PET-OMat-S (machine-learned potential) predicts that TiHf2NbC4 [C2/m] (-0.8% biaxial strain in the (100) plane) has an atomic volume of 11.5 Å³ per atom.
DFT (r2SCAN) predicts that ScBi₂AlO₆ [P6̄m2] has an atomic volume of 13.7 Å³ per atom.